DFT results

Compound & Space group & Functional & Net moment [μB/atom] \\
\hline
VMn3Co4 & I4/mmm & r2SCAN & 1.74 \\